First-principles data

the gas-phase oxidative addition Rh(CH2CHCH2)(CO)2 + GeH4 → RhH(CH2CHCH2)(GeH3)(CO)2 / ωB97X-D3(BJ) / Hirshfeld charge on the Rh in the first reactant 0.16 e / Ge-H distance (reacting bond in the second reactant) 1.53 Å / Ge-H Mayer bond order (reacting bond in the second reactant) 0.96 / Hirshfeld charge on the Ge in the second reactant 0.24 e
gas-phase reaction of RhCl3 with HF giving the oxidative-addition product RhHCl3F / ωB97X-D3(BJ) (remark: a ground state's spin is unsure) / Hirshfeld charge on the Rh in the first reactant 0.47 e